| formula | symmetry | theory | formation energy [eV/atom] | observed |
|---|---|---|---|---|
| Ba1 I1 S2 Sb1 | C2/c, No. 15 | PBE | -1.1 | - |
| olivine FePO4 | Pnma | r2SCAN+U | -2.2 | formation enthalpy = -299.6 kcal/mol (heterosite) |
| As3 Co3 Mn2 Mo1 | Imm2, No. 44 | r²SCAN | -0.2 | - |
| La2MnI | Fd-3m | PBE | -0.2 | - |
| S3 Se2 Te1 W3 | Cmc21, No. 36 | r2SCAN+rVV10 | -0.7 | - |
| FeF3 | Im-3 | r²SCAN | -2.6 | FeF3 (R-3c): formation enthalpy = -1042 kJ/mol (298 K) |
| LiFeO2 | I-42d | PBE | -1.7 | LiFeO2 (cubic, Fm-3m): formation enthalpy = -769 kJ/mol (298 K) |
| Ba2 In1 Na1 S4 | Ama2, No. 40 | r2SCAN+rVV10 | -1.7 | - |
| Mn1 P1 V1 | P-62m, No. 189 | r²SCAN | -0.7 | - |
| CsGdO2 | P63/mmc | PBE | -2.6 | - |
| Cr1 F6 Y1 | Fm-3m, No. 225 | r2SCAN+U | -3.7 | - |
| Ta5O7 | I-4m2 | r²SCAN | -2.5 | - |